First-principles data

* ditantalum silicide (Ta2Si) (I4/mcm), J ⟂ [001] within the (100) surface plane, single crystal, Fuchs-Sondheimer-type diffuse surfaces with p = 0: r2SCAN + a Boltzmann size-effect model (remark: not checked against measurements; its bulk resistivity comes from a calculation that missed its lab check) ρ_film (5 nm, 295 K) 58.8 uOhm cm, ρ_film (10 nm, 295 K) 50.7 uOhm cm, ρ_film (20 nm, 295 K) 46.5 uOhm cm
* LaPd (Cmcm), J ⟂ [1-10] within the (111) surface plane, single crystal, Fuchs-Sondheimer-type diffuse surfaces with p = 0: r2SCAN + a Boltzmann size-effect model (remark: not checked against measurements; its bulk resistivity comes from a calculation that missed its lab check) ρ_film (5 nm, 295 K) 32.9 uOhm cm, ρ_film (10 nm, 295 K) 26.2 uOhm cm, ρ_film (20 nm, 295 K) 22.9 uOhm cm
* CaNi2Si2 (I4/mmm), J ∥ [1-11] on (110), single crystal, Fuchs-Sondheimer-type diffuse surfaces with p = 0: r2SCAN + a Boltzmann size-effect model (remark: not checked against measurements; its bulk resistivity comes from a calculation that missed its lab check) ρ_film (5 nm, 295 K) 19.5 uOhm cm, ρ_film (10 nm, 295 K) 16.1 uOhm cm, ρ_film (20 nm, 295 K) 14.1 uOhm cm
* Mg2Cu (Fddd), (100) top surface, current in that plane and perpendicular to [010], single crystal with fully diffuse surfaces, with a the shortest axis and c the longest: r2SCAN + a Boltzmann size-effect model (remark: not checked against measurements; its bulk resistivity comes from a calculation that missed its lab check) ρ_film (5 nm, 295 K) 22.1 uOhm cm, ρ_film (10 nm, 295 K) 15.5 uOhm cm, ρ_film (20 nm, 295 K) 11.6 uOhm cm
* CrB-type yttrium monosilicide, J ⟂ [1-10] within the (111) surface plane, single crystal, Fuchs-Sondheimer-type diffuse surfaces with p = 0: r2SCAN + a Boltzmann size-effect model (remark: not checked against measurements; its bulk resistivity comes from a calculation that missed its lab check) ρ_film (5 nm, 295 K) 78.9 uOhm cm, ρ_film (10 nm, 295 K) 60.7 uOhm cm, ρ_film (20 nm, 295 K) 50.7 uOhm cm
* Ru2Si (Pnma), no grain boundaries, completely diffuse surface scattering, orientation average: r2SCAN + a Boltzmann size-effect model (remark: not checked against measurements; its bulk resistivity comes from a calculation that missed its lab check) ρ_film (5 nm, 295 K) 57.1 uOhm cm, ρ_film (10 nm, 295 K) 49.9 uOhm cm, ρ_film (20 nm, 295 K) 46.4 uOhm cm, ρ_film (50 nm, 295 K) 44.4 uOhm cm
* L12 NbRh3, J ∥ [100] on (001), single crystal, Fuchs-Sondheimer-type diffuse surfaces with p = 0: r2SCAN + a Boltzmann size-effect model (remark: not checked against measurements; its bulk resistivity comes from a calculation that missed its lab check) ρ_film (5 nm, 295 K) 17.7 uOhm cm, ρ_film (10 nm, 295 K) 13.2 uOhm cm, ρ_film (20 nm, 295 K) 10.8 uOhm cm
* Pt2CuIn (P4/mmm), J ∥ [10-1] on (111), single crystal, Fuchs-Sondheimer-type diffuse surfaces with p = 0: r2SCAN + a Boltzmann size-effect model (remark: not checked against measurements; its bulk resistivity comes from a calculation that missed its lab check) ρ_film (5 nm, 295 K) 21.2 uOhm cm, ρ_film (10 nm, 295 K) 14.6 uOhm cm, ρ_film (20 nm, 295 K) 11.0 uOhm cm
* RuSb (Pnma), J ∥ [1-10] on (111), single crystal, Fuchs-Sondheimer-type diffuse surfaces with p = 0: r2SCAN + a Boltzmann size-effect model (remark: not checked against measurements; its bulk resistivity comes from a calculation that missed its lab check) ρ_film (5 nm, 295 K) 95.9 uOhm cm, ρ_film (10 nm, 295 K) 86.5 uOhm cm, ρ_film (20 nm, 295 K) 82.2 uOhm cm
* Li2IrIn (F-43m), J ⟂ [1-10] within the (110) surface plane, single crystal, Fuchs-Sondheimer-type diffuse surfaces with p = 0: r2SCAN + a Boltzmann size-effect model (remark: not checked against measurements; its bulk resistivity comes from a calculation that missed its lab check) ρ_film (5 nm, 295 K) 18.6 uOhm cm, ρ_film (10 nm, 295 K) 13.6 uOhm cm, ρ_film (20 nm, 295 K) 10.7 uOhm cm
* C54 titanium disilicide (Fddd), (101)-oriented top face, current direction [10-1], single-crystalline, specularity p = 0, setting with a < b < c: r2SCAN + a Boltzmann size-effect model (remark: not checked against measurements; its bulk resistivity comes from a calculation that missed its lab check) ρ_film (5 nm, 295 K) 23.9 uOhm cm, ρ_film (10 nm, 295 K) 17.9 uOhm cm, ρ_film (20 nm, 295 K) 14.6 uOhm cm
* L12 Al3Zr (Pm-3m), (001) top surface, current in that plane and perpendicular to [100], single crystal with fully diffuse surfaces: r2SCAN + a Boltzmann size-effect model (remark: not checked against measurements; its bulk resistivity comes from a calculation that missed its lab check) ρ_film (5 nm, 295 K) 18.7 uOhm cm, ρ_film (10 nm, 295 K) 14.4 uOhm cm, ρ_film (20 nm, 295 K) 12.1 uOhm cm